Calculated properties

Hf2TeSe3 (space group P3m1, trigonal)
functional: MACE-MPA-0 (machine-learned potential)
remark: doubtful: it includes the strain energy of another functional's geometry
formation energy: -1.20 eV per atom

NiZnSe2 (space group R-3m)
functional: DFT-PBE
formation energy: -0.24 eV per atom

GeSb2Se2Te2 (space group R3m, rhombohedral), Mn replacing Sb (next to 6 Se), substituted fraction x = 1/8
functional: rev-vdW-DF2
remark: doubtful: the moment doesn't fit the electron count, so bands are partly filled on this k-mesh
net spin moment of the cell: 4.588 μB
largest spin moment on one atom: 4.082 μB

InGaAl2O6 (space group R3, rhombohedral), neutral Ga self-interstitial, vs. pure elements, 40 atoms/cell
functional: MS2
remark: doubtful: it includes the strain energy of another functional's geometry
formation energy: 6.73 eV